{"formula": "RhCo3", "sg": "P-6m2", "xc": "PET-OMat-S (machine-learned potential)", "total-energy difference E − E_Cmmm [meV atom⁻¹]": -20.77}
{"formula": "RuNbO₄", "sg": "P2₁/c", "xc": "AM05", "remark": "doubtful: it includes the strain energy of another functional's geometry", "total-energy difference E − E_Cmmm [meV atom⁻¹]": -63.81}
{"formula": "Nb₂O₅", "sg": "I4/mmm", "xc": "r2SCAN+rVV10", "total-energy difference E − E_Cmmm [meV atom⁻¹]": 171.7}
{"formula": "Ta2O5", "sg": "Cmmm", "case": "started as P2/m", "xc": "LDA", "total-energy difference E − E_Cmmm [meV atom⁻¹]": 0.00}